crystal & symmetry & functional & magnetic moment [μB per atom] \\
\hline
Sr$_{3}$MnFeO$_{7}$ & Cmmm & hybrid DFT (HSE06) & 0.6 \\